First-principles data

formula  symmetry  system  theory  calculated band gap [eV]
BiAuBaS₃  P2₁/m, #11  -  GGA-PBEsol  0.00
BeAsP  Pna2₁, #33  -  r²SCAN  1.53
C8H24In2N2  P21/c  -  HSE06+D3  5.50
HfAg₂Cs₂S₄  C222, #21  on the lattice of Cs2Na2HfS4  r²SCANh  2.74
Sn₂Cd₂PSb₃  C2, #5  +1.2% biaxial strain in the (001) plane  SOGGA  0.00
Sc₆GeTe₃Se₂  C2/m, #12  -  HISS  0.00
spinel CdIn2O4  Fd-3m  at 4 GPa  HSE06  2.65
OsKRbO₂F₄  Cm, #8  at 4 GPa  HSE06  3.20